Computed values

[isotropic Eliashberg theory in r²SCAN] ThBiSb [#129]: Tc obtained from the isotropic Eliashberg equations with the r²SCAN functional = 0.0 K
[isotropic Eliashberg theory in r²SCAN] Mg3B4 [#71]: Tc obtained from the isotropic Eliashberg equations with the r²SCAN functional = 0.0 K
[isotropic Eliashberg theory in r²SCAN] LiAu8 [I4/mmm]: Tc obtained from the isotropic Eliashberg equations with the r²SCAN functional = 0.0 K
[isotropic Eliashberg theory in r²SCAN] NaRh3B2 [P6/mmm]: Tc obtained from the isotropic Eliashberg equations with the r²SCAN functional = 0.0 K
[isotropic Eliashberg theory in r²SCAN] Zr2Be2SiB [#59]: Tc obtained from the isotropic Eliashberg equations with the r²SCAN functional = 0.0 K
[isotropic Eliashberg theory in r²SCAN] Th4C3N [#221]: Tc obtained from the isotropic Eliashberg equations with the r²SCAN functional = 7.6 K
[isotropic Eliashberg theory in r²SCAN] Tc2BH [P63/mmc]: Tc obtained from the isotropic Eliashberg equations with the r²SCAN functional = 0.0 K
[isotropic Eliashberg theory in r²SCAN] Ba2Pd [#166]: Tc obtained from the isotropic Eliashberg equations with the r²SCAN functional = 0.0 K
[isotropic Eliashberg theory in r²SCAN] SrPtAl2 [#63]: Tc obtained from the isotropic Eliashberg equations with the r²SCAN functional = 0.2 K
[isotropic Eliashberg theory in r²SCAN] BaCd2Ge2 [#139]: Tc obtained from the isotropic Eliashberg equations with the r²SCAN functional = 0.1 K
[isotropic Eliashberg theory in r²SCAN] Ba2Al2GeSi [#187]: Tc obtained from the isotropic Eliashberg equations with the r²SCAN functional = 8.4 K
[isotropic Eliashberg theory in r²SCAN] YAu2 [#139]: Tc obtained from the isotropic Eliashberg equations with the r²SCAN functional = 0.0 K
[isotropic Eliashberg theory in r²SCAN] Rb2Au3Te3 [P-62m]: Tc obtained from the isotropic Eliashberg equations with the r²SCAN functional = 0.0 K
[isotropic Eliashberg theory in r²SCAN] AgAu2 [#139]: Tc obtained from the isotropic Eliashberg equations with the r²SCAN functional = 0.0 K
[isotropic Eliashberg theory in r²SCAN] CuSe2 [Pa-3]: Tc obtained from the isotropic Eliashberg equations with the r²SCAN functional = 2.0 K; vs lab value: superconducting temperature 2.4 K (pyrite, synthesized under high pressure)
[isotropic Eliashberg theory in r²SCAN] LiAl2B4 [Immm]: Tc obtained from the isotropic Eliashberg equations with the r²SCAN functional = 0.0 K